conversion of [Pd(H$_2$O)$_4$]²⁺ to [Pd(C$_2$H$_8$N$_2$)(H$_2$O)$_2$]²⁺ in water with uptake of one C$_2$H$_8$N$_2$ and loss of 2 H$_2$O, ligand, in any protonation state: ethylenediamine; DLPNO-CCSD(T)/CBS//B3LYP-D4 plus ωB97M-V/SMD solvation with no outer waters (remark: the same calculation in ωB97M-V/SMD missed its lab check; the method's mean absolute error on like measurements is 9.5 log units); log10 of the binding constant at 25 °C 34.7
aqueous-phase complexation of [TiF$_5$(H$_2$O)]⁻ with F⁻ yielding [TiF$_6$]²⁻ and H$_2$O; PBE0-D3(BJ)/SMD//B3LYP-D4 with 12 explicit outer waters (remark: the same calculation in ωB97M-V/SMD missed its lab check; the method's mean absolute error on like measurements is 2.2 log units); log10 of the binding constant at 25 °C 1.3
the aqueous equilibrium [RhCl(H2O)5]²⁺ + Cl⁻ ⇌ [RhCl2(H2O)4]⁺ + H2O; ωB97M-V/SMD//B3LYP-D4 with 12 explicit outer waters plus a DLPNO-CCSD(T) correction found without them (remark: the same calculation in ωB97M-V/SMD missed its lab check; the method's mean absolute error on like measurements is 2.3 log units); log10 of the binding constant at 25 °C 4.2
reaction of [Ca(H$_2$O)$_9$]²⁺ with C$_2$H$_4$NO$_2$⁻ in water to give [Ca(C$_2$H$_4$NO$_2$)(H$_2$O)$_5$]⁺ and 4 H$_2$O, ligand, in any protonation state: glycinate; ωB97M-V/SMD//B3LYP-D4 with no outer waters (remark: this method missed its lab check; the method's mean absolute error on like measurements is 8.1 log units); log10 of the binding constant at 25 °C 9.7; standard Gibbs energy of reaction at 25 °C -55.6 kJ/mol
reaction of [Cu(H$_2$O)$_6$]²⁺ with CH$_3$S⁻ in water to give [Cu(CH$_3$S)(H$_2$O)$_4$]⁺ and 2 H$_2$O, ligand, in any protonation state: methanethiolate; PBE0-D3(BJ)/SMD//B3LYP-D4 with 12 explicit outer waters (remark: the same calculation in ωB97M-V/SMD missed its lab check; the method's mean absolute error on like measurements is 2.2 log units; a structure keeps a stray imaginary mode); log10 of the binding constant at 25 °C 11.9
[Cu(H$_2$O)$_4$]⁺(aq) + C$_4$H$_{13}$N$_3$(aq) ⇌ [Cu(C$_4$H$_{13}$N$_3$)(H$_2$O)]⁺(aq) + 3 H$_2$O, ligand, in any protonation state: diethylenetriamine; r2SCAN-D4/SMD//B3LYP-D4 with 12 explicit outer waters (remark: the same calculation in ωB97M-V/SMD missed its lab check; the method's mean absolute error on like measurements is 1.9 log units); log10 of the binding constant at 25 °C 10.7
the aqueous equilibrium [Bi(NH3)4(H2O)4]³⁺ + NH3 ⇌ [Bi(NH3)5(H2O)2]³⁺ + 2 H2O; r2SCAN-D4/SMD//B3LYP-D4 with no outer waters (remark: the same calculation in ωB97M-V/SMD missed its lab check; the method's mean absolute error on like measurements is 8.8 log units); log10 of the binding constant at 25 °C 2.3
the aqueous equilibrium [Ca(H2O)9]²⁺ + HO2⁻ ⇌ [Ca(HO2)(H2O)6]⁺ + 3 H2O, ligand, in any protonation state: peroxide; LC-ωPBE-D3(BJ)/SMD//B3LYP-D4 with no outer waters (remark: the same calculation in ωB97M-V/SMD missed its lab check; the method's mean absolute error on like measurements is 8.8 log units); log10 of the binding constant at 25 °C 11.5
the aqueous equilibrium [Mo(H2O)6]³⁺ + NO3⁻ ⇌ [Mo(NO3)(H2O)5]²⁺ + H2O, ligand, in any protonation state: nitrate; r2SCAN-D4/SMD//B3LYP-D4 with no outer waters (remark: the same calculation in ωB97M-V/SMD missed its lab check; the method's mean absolute error on like measurements is 8.8 log units); log10 of the binding constant at 25 °C 5.4
the aqueous equilibrium [Co(C3H4N2)(H2O)5]²⁺ + C3H4N2 ⇌ [Co(C3H4N2)2(H2O)4]²⁺ + H2O, ligand, in any protonation state: imidazole; r2SCAN-D4/SMD//B3LYP-D4 with no outer waters (remark: the same calculation in ωB97M-V/SMD missed its lab check; the method's mean absolute error on like measurements is 8.8 log units); log10 of the binding constant at 25 °C 3.7
aqueous equilibrium [Ba(H2O)9]²⁺ + C2H4O7P2⁴⁻ ⇌ [Ba(C2H4O7P2)(H2O)4]²⁻ + 5 H2O, ligand, in any protonation state: 1-hydroxyethane-1,1-diphosphonate; PBE0-D3(BJ)/SMD//B3LYP-D4 with 12 explicit outer waters (remark: the same calculation in ωB97M-V/SMD missed its lab check; the method's mean absolute error on like measurements is 2.2 log units); log10 of the binding constant at 25 °C 5.4
the aqueous equilibrium [Y(H2O)8]³⁺ + C6H4O2²⁻ ⇌ [Y(C6H4O2)(H2O)7]⁺ + H2O, ligand, in any protonation state: catecholate; r2SCAN-D4/SMD//B3LYP-D4 with no outer waters (remark: the same calculation in ωB97M-V/SMD missed its lab check; the method's mean absolute error on like measurements is 8.8 log units); log10 of the binding constant at 25 °C 24.1
aqueous complexation reaction [VO(H$_2$O)$_5$]2+ + NH$_3$ = [VO(NH$_3$)(H$_2$O)$_4$]2+ + H$_2$O; PBE0-D3(BJ)/SMD//B3LYP-D4 with 12 explicit outer waters (remark: the same calculation in ωB97M-V/SMD missed its lab check; the method's mean absolute error on like measurements is 2.2 log units; a structure keeps a stray imaginary mode); log10 of the binding constant at 25 °C 5.9
reaction [Cr(H$_2$O)$_6$]³⁺ + C$_6$H$_4$N$_3$⁻ ⇌ [Cr(C$_6$H$_5$N$_3$)(OH)(H$_2$O)$_4$]²⁺ + H$_2$O in aqueous solution, ligand, in any protonation state: benzotriazole; ωB97M-V/SMD//B3LYP-D4 with no outer waters (remark: this method missed its lab check; the method's mean absolute error on like measurements is 8.1 log units); log10 of the binding constant at 25 °C 17.3; standard Gibbs energy of reaction at 25 °C -98.7 kJ/mol
H$_2$O/Cl⁻ ligand exchange in water ([InCl$_5$(H$_2$O)]²⁻ → [InCl$_6$]³⁻); r2SCAN-D4/SMD//B3LYP-D4 with no outer waters (remark: the same calculation in ωB97M-V/SMD missed its lab check; the method's mean absolute error on like measurements is 8.8 log units); log10 of the binding constant at 25 °C -1.3
aqueous equilibrium [FeCl4]⁻ + Cl⁻ + H2O ⇌ [FeCl5(H2O)]²⁻; r2SCAN-D4/SMD//B3LYP-D4 with no outer waters (remark: the same calculation in ωB97M-V/SMD missed its lab check; the method's mean absolute error on like measurements is 8.8 log units); log10 of the binding constant at 25 °C -7.0